| Crystal | System | Theory | Remark | Bader charge on Ti in the ground state [e] | net Bader charge of the core-ionized titanium atom, core-hole charge included [e] |
|---|---|---|---|---|---|
| pristine TiN (100) facet | surface Ti atom (bonded to 5 N, and to O of the adsorbate; 0.1 Å above the adsorbate-free surface's top heavy atom; one of 2 alike) beside intact adsorbed SO2, adsorption density 0.86 nm⁻² | r2SCAN on r2SCAN+rVV10 geometries | - | 1.98 | 1.60 |
| hydroxylated anatase TiO2(001) at a terminal OH coverage of 4.7 nm⁻² | surface Ti atom (bonded to 5 O, and to O of the adsorbate; 1.4 Å below the adsorbate-free surface's top heavy atom) beside the adsorbed product of the step O-TiF3* + H2O → O-TiF2(OH)* + HF (earlier: TiF4 binds at O-H and loses F as HF), adsorption density 0.78 nm⁻² | r2SCAN on r2SCAN+rVV10 geometries | the real surface's full reconstruction is left out; the product may have lower forms | 2.30 | 2.09 |